DFT results

compound; symmetry; system; method; result
Ba5Ag2Sn intermetallic; Fmmm; point defect Vac_Ag (q = 0) (site 1 of 2), 32-atom cell, chemical potentials of the pure elements; DFT-PBEsol; defect formation energy 0.83 eV
SiSn; I213; (001) surface, 7.1 Å film, hydrogen-capped; DFT-r2SCAN; "distance between the slab's top and bottom atomic planes, not counting H 5.308 angstrom; minimum pair distance r_min (H atoms omitted) 2.367 angstrom"